| compound | symmetry | method | remark | result |
|---|---|---|---|---|
| Na5TbW4O16 | I41/a | r²SCAN+rVV10 | 4f levels left out | computed minimum direct energy gap 5.06 eV |
| LiMnNiGe | F-43m | r²SCAN | - | site magnetic moment (max.) 3.74 Bohr magnetons; J_s 0.95 T; absolute spin polarisation at the Fermi level 98 %; ferromagnetic stabilization energy relative to the lowest competing magnetic order 197.1 meV per magnetic atom |
| Li2LaLuSn2 | P-3m1 | r²SCAN | - | ρ_calc 6.41 g/cm³; energy relative to competing phases -10 meV per atom; energy of cohesion 3.73 eV atom⁻¹; density of states at the Fermi energy 0.19 per eV per atom |
| NaFeMo2O8 (sodium iron double molybdate) | C2/c | r²SCAN+U | - | volume per atom 14.8 A^3/atom |
| La2Al3I12Cl3 | R32 | r²SCAN | - | volume per atom 66.7 A^3/atom |
| UNSe | R-3m | r²SCAN | - | heat of formation -1.60 eV atom⁻¹ |
| CrAsTe3 | R-3m | r²SCAN+rVV10 | - | volume per atom 27.0 A^3/atom |
| YB2C2 | Pbam | PBE | - | volume per atom 10.6 A^3/atom |